Computed values

We ran r2SCAN+rVV10 on CsKCd2Cl6 (Cmcm) and found that its mean atomic volume is 26.8 Å^3/atom.